At the PBEsol level, the cesium silver gold oxide Cs<sub>2</sub>AgAuO<sub>2</sub> [C2/m, monoclinic] ((1,1) superlattice) shows a frequency of the highest optical mode at Γ in the computed cell of 524.6 1/cm.

According to MACE-MPA-0 (machine-learned potential), Mg2Zn2SSeTe2 [P4mm] (1 + 1 superlattice) has a frequency of the highest optical mode at Γ in the computed cell of 282.3 1/cm.

At the PET-OMAD-S (machine-learned potential) level, NaAgAuAs [Amm2] (1 + 1 superlattice) shows a frequency of the highest optical mode at Γ in the computed cell of 275.6 1/cm.

According to PET-MAD-S 1.6+D3(BJ) (machine-learned potential), AsI<sub>2</sub>SSbSe [Pm, monoclinic] ((1,1) superlattice) has a frequency of the highest optical mode at Γ in the computed cell of 360.9 1/cm.

At the SevenNet-l3i5 (machine-learned potential) level, Pb<sub>4</sub>SSe<sub>2</sub>Te [P4mm, tetragonal] ((1,1) superlattice) shows a frequency of the highest optical mode at Γ in the computed cell of 202.3 1/cm.

According to MACE-MPA-0 (machine-learned potential), BaCaNbO<sub>6</sub>Zr [Cm, monoclinic] ((1,1) superlattice) has a frequency of the highest optical mode at Γ in the computed cell of 660.2 1/cm.

According to SevenNet-0+D3(BJ) (machine-learned potential), the scandium aluminum indium nitride Sc<sub>2</sub>AlInN<sub>4</sub> [I-4m2, tetragonal] ((1,1) superlattice) has a frequency of the highest optical mode at Γ in the computed cell of 598.5 1/cm.